diamond-cubic Ge in Fd-3m, Bi on Ge's site next to P on Ge's site, at the measured lattice, charge 0, atom: Bi with 3 Ge at 2.71 Å and 1 P at 3.26 Å, part of the defect
functional: HSE06 ΔSCF on r2SCAN geometries
remark: such values missed their lab check, which had only other elements; one k-point can split like atoms by about 0.3 eV; the frozen core may make Bi's shifts too large
Bi 4f core-level binding energy shift relative to substitutional Bi on the Ge site in charge state +1: -0.74 eV